formula, symmetry, system, functional, calculated band gap [eV]
Br2 La2 Sn1, R-3m, under biaxial strain of -2% in the (0001) plane, HSE06+D3, 0.4